O monovacancy near the interface of SnO(001) capped with amorphous Al₂O₃, 3.8 Å into the amorphous Al2O3 from interface 2, at a site bonded to 3 Al | HISS (remark: one site in one model; one charge is only metastable; a nearby site is lower; a lower state of another sort isn't counted; not converged with the cell's size; a lower structure may be missing; the same calculation in HSE06 missed its lab check) | transition level above valence band of SnO (+2/+1): -0.86 eV